Computed values

[RPBE] Pb4SnSe5 (C2/m), Li substituting for Pb (site 1 of 2), 1 in 12 (remark: doubtful: it includes the strain energy of another functional's geometry): substitutional energy = -0.44 eV
[r2SCAN meta-GGA] 3C-carborundum (F-43m, No. 216), Al-for-Si substitution, substitution level 1/16 (remark: doubtful: it includes the strain energy of another functional's geometry): substitutional energy = 1.71 eV
[PET-OMat-S (machine-learned potential)] MgZnAl4S8 (I-4m2, No. 119), Ge-for-Al substitution, substitution level 1/8: substitutional energy = 2.62 eV
[DFT-LDA] InLiO (Cmmm, No. 65), Pb-for-In substitution, at a (110) biaxial strain of -0.8% (ordered structure's axes), site fraction 1/8: substitutional energy = 0.39 eV
[MACE-MPA-0 (machine-learned potential)] β-InGaO3, Zn-for-Ga substitution, substitution level 1/6: substitutional energy = 2.12 eV
[GGA-PBE] B20 CoSi (P213), Ni substituting for Co, 1 in 16: substitutional energy = 0.18 eV
[PET-OMAD-S (machine-learned potential)] B20 cobalt monogermanide, Sn-for-Ge substitution, substitution level 1/16: substitutional energy = 0.93 eV
[GGA-PBE] TaAlB4 (Pmmm, No. 47), Ga-for-Al substitution, substitution level 1/4: substitutional energy = 1.85 eV